Computed values

Formula & Symmetry & Functional & Result & expt. \\
\hline
ScCo$_{2}$Cd & C2/m & PET-OMat-S (machine-learned potential) & highest zone-centre vibration of the computed cell 245.2 cm⁻¹ & - \\
Zn$_{2}$CdS$_{2}$Se & Cmc2$_{1}$ & PBEsol & highest zone-centre vibration of the computed cell 324.1 cm⁻¹ & - \\
RhNiCu$_{2}$ & Pmm2 & PET-OMat-S (machine-learned potential) & highest zone-centre vibration of the computed cell 264.9 cm⁻¹ & - \\
RbKSSe & P3m1 & PET-OMat-S (machine-learned potential) & highest zone-centre vibration of the computed cell 349.5 cm⁻¹ & - \\
K$_{3}$Br$_{2}$ClF$_{6}$ & C2/m & PBEsol & highest zone-centre vibration of the computed cell 460.1 cm⁻¹; energy of mixing from KClF2 and KBrF2 in the R-3m structure 0.845 meV/atom & - \\
Fr$_{2}$TlInI$_{3}$Br & Pm & PBEsol & highest zone-centre vibration of the computed cell 73.39 cm⁻¹; energy of mixing from Fr2Tl2I3Br and Fr2In2I3Br in the Pm structure -0.211 meV/atom & - \\
Ag2ZnSiSe2S2 & Pc & r2SCAN & highest zone-centre vibration of the computed cell 499.4 cm⁻¹; energy of mixing from Ag2ZnSiS4 and Ag2ZnSiSe4 in the Pmn21 structure 1.742 meV/atom & - \\
ScCuAl$_{2}$ & C2/m & PET-MAD-S 1.6 (machine-learned potential) & highest zone-centre vibration of the computed cell 375.5 cm⁻¹ & - \\
MnO & Cmc2$_{1}$ & r2SCAN & highest zone-centre vibration of the computed cell 498.7 cm⁻¹; largest spin moment on one atom 4.079 μB & MnO (Fm-3m): ordered moment = 4.8 μB (for Mn) \\
Cs$_{2}$NaLiSe$_{2}$ & P$\bar{4}$m2 & PBEsol & highest zone-centre vibration of the computed cell 276.4 cm⁻¹; energy of mixing from CsNaSe and CsLiSe in the P4/nmm structure 22.41 meV/atom & - \\
MgCd$_{2}$Te$_{3}$ & Pm & MACE-MPA-0 (machine-learned potential) & highest zone-centre vibration of the computed cell 232.9 cm⁻¹; energy of mixing from MgTe and CdTe in the R3m structure 5.190 meV/atom & - \\
RaAlInBr$_{6}$ & R3 & r²SCAN+D3(BJ) & highest zone-centre vibration of the computed cell 378.5 cm⁻¹; energy of mixing from RaIn2Br6 and RaAl2Br6 in the R3 structure -12.18 meV/atom & - \\